DFT results

formula; symmetry; case; functional; remark; result
K2AlF6; P-3m1; 20 GPa; WC; -; DOS near EF (about ±0.2 eV) 1.155 states/eV per atom
Ir3PtAl4; R-3m; -; r2SCAN+rVV10; -; DOS near EF (about ±0.2 eV) 0.701 states/eV per atom
ScTa2Al4; I4/mmm; at the lattice parameters of ScTa2Ga4; DFT-r2SCAN; -; DOS near EF (about ±0.2 eV) 0.352 states/eV per atom
β-tungsten diphosphide; -; under +6.75% shear between [001] and [100]; OFR2; -; "DOS near EF (about ±0.2 eV) 0.177 states/eV per atom; elastic strain energy 32.98 meV per atom; shearing stress 10.47 GPa"
Ti3PbO; Pm-3m; -; DFT-PBEsol; -; "DOS near EF (about ±0.2 eV) 1.210 states/eV per atom; spin polarization near the Fermi level -8.97 %; Voigt–Reuss–Hill shear modulus 32.63 GPa; modulus of elasticity (Hill average) 91.10 GPa; elastic constant C11 177.5 GPa; elastic constant C12 130.4 GPa"
Zr2BiSb3; Fmm2; -; DFT-PBEsol; -; DOS near EF (about ±0.2 eV) 0.228 states/eV per atom
Sc6Sn2C; P-3m1; -; r2SCAN+rVV10; doubtful: the average over energy may be far from the value at the Fermi level itself, and can even change the other way; DOS near EF (about ±0.2 eV) 1.198 states/eV per atom
Nb8Al; C2/m; -; TM; -; DOS near EF (about ±0.2 eV) 1.042 states/eV per atom